| compound | space group | method | result |
|---|---|---|---|
| triclinic PbSnCs2Se6 | P1 | DFT (PBEsol) | electron effective mass 0.49 m0 |
| orthorhombic Ag3Ni3Ru2 | Pmm2 | SevenNet-l3i5 (machine-learned potential) | formation energy 0.45 eV atom⁻¹ |